Simulation summary

transition-state theory on HSE06-D3(BJ)//r²SCAN+rVV10 run on a-Si₃N₄ slab terminated by NH₂ (4.3 nm⁻²) and NH (4.3 nm⁻²), reaction Ru(acac)2(CO)2 → Ru(acac)2(CO)* + CO (Ru(acac)2(CO)2 = bis(acetylacetonato)dicarbonylruthenium), 2.33 nm² cell, gas at 10 Pa (remark: r2SCAN+rVV10 missed its lab check on sticking probabilities; its edge-sharing tetrahedra may be unusually reactive; one patch of a glass that a learned potential made; the saddle may be that of another motion; the slab has a lower form; with estimated vibrations) finished: log10 of the net rate per site in s⁻¹, ignoring competing reactions (150 °C) = -12.6, log10 of the net rate per site in s⁻¹, ignoring competing reactions (250 °C) = -11.1, log10 of the net rate per site in s⁻¹, ignoring competing reactions (350 °C) = -10.0, log10 of the net rate per site in s⁻¹, ignoring competing reactions (450 °C) = -9.3
transition-state theory on r²SCAN+rVV10 run on OH-terminated amorphous SiO₂ (4.1 OH nm⁻²), reaction O-[C4H12NSi]* + Mo(NMe2)4 → O-Mo(NMe2)3* + [C4H12NSi]NMe2 (Mo(NMe2)4 = tetrakis(dimethylamido)molybdenum) at a full inhibitor layer of bis(dimethylamino)dimethylsilane (bound by SiMe2(NMe2)2 + H* → SiC4H12N* + C2H7N; 2.1 per nm²), 1.45 nm² cell, gas at 10 Pa (remark: not checked against measurements; from a constrained structure, not a true saddle; its electronic state is in doubt; one patch of a glass that a learned potential made; the slab has a lower form; with estimated vibrations) finished: log10 of the net rate per site in s⁻¹, ignoring competing reactions (150 °C) = -32.4, log10 of the net rate per site in s⁻¹, ignoring competing reactions (250 °C) = -27.2, log10 of the net rate per site in s⁻¹, ignoring competing reactions (350 °C) = -23.6